According to VASP (PBEsol with hybrid band edges), (Be, N)-codoped BAs (10^19 and 10^15.37 cm⁻³, respectively) grown at 900 °C with anion share 0.5 under a hydrogen partial pressure of 10^−1 bar and post-annealed at 600 °C has a log10 of the p-type carrier density in 1/cm³ of 19.00, an acceptor ionization energy EA of 0.0474 eV and a solute supersaturation Δμ of 1.40 eV.